In2GaAlO6 in P-6m2, No. 187; LDA; theoretical minimum direct band gap 2.119 eV
SrH4As2O8 in P-1, on the lattice of CaH4As2O8; HSE06@PBE; theoretical minimum direct band gap 5.854 eV